Calculated properties

| compound | case | theory | remark | result |
|---|---|---|---|---|
| C interstitial defect in the vicinity of the nitrided SiO2/4H-SiC{0001} polar-face interface | 1.2 Å into the amorphous SiO2 from interface 1, the Si face, (0001), of 4H-SiC against nitrided SiO2, bonded to 1 C + 1 H at charge +2, bonded to 1 C + 1 H + 2 Si at charge -2 | TASK | one site in one model; a metastable level in HSE06; the defect moves or rebonds away from this site; the same calculation in HSE06 missed its lab check | trap energy ET − EV for the 0/-1 transition, with EV of 4H-SiC 2.95 eV; trap energy ET − EV for the -1/-2 transition, with EV of 4H-SiC 2.64 eV |
| interstitial carbon near the 4H-SiC(0001)/Al2O3 interface | 2.8 Å into the amorphous Al2O3 from interface 1, the Si face, (0001), of 4H-SiC against Al2O3, bonded to 1 Al + 2 O at charge +2, bonded to 2 Al + 1 H + 1 O at charge -2 | TASK | one site in one model; a metastable level in HSE06; its depth differs with its charge; the same calculation in HSE06 missed its lab check | trap energy ET − EV for the +2/+1 transition, with EV of 4H-SiC 0.72 eV |